Computed values

PBEsol predicts that TiV2RuO6 in R3 (-0.5% biaxial strain in the (0001) plane) has an average volume per atom of 9.9 Å³/atom.
PBEsol gives ordered Hf₀.₂₅Zr₀.₇₅O₂ in No. 47 (remark: doubtful: it includes the strain energy of another functional's geometry) an enthalpy of formation of -3.50 eV per atom.